At the r2SCAN level, the (101) surface of GdAsO3 (Pnma) shows a surface energy σ of 0.53 J/m^2.
According to r2SCAN, Cu₃Hg₂Pd₂(001) (I4mm) has a surface energy σ of 0.98 J/m^2.
At the r2SCAN level, Ga₄Mn(110) (Im-3m) shows a surface energy σ of 1.31 J/m^2.
At the r2SCAN level, Mg₂Nb₂O₇(021) (C2/m) shows a surface energy σ of 0.78 J/m^2.